First-principles data

4H-SiC, chlorine substituting for carbon complexed with vanadium substituting for silicon, lowest formation energy configuration for each q by DD-r2SCAN (remark: not checked against measurements) → lowest principal elastic dipole moment at charge +3 and EF = Ev (positive sign: defect expands the lattice) -0.1 eV, P2 (principal elastic dipole components ordered P1 ≤ P2 ≤ P3, positive = expansive), q = +3, EF = E_VBM 27.4 eV, largest eigenvalue of the defect force-dipole tensor at charge +3, with the Fermi level at the valence band edge (positive when the defect expands the lattice) 28.0 eV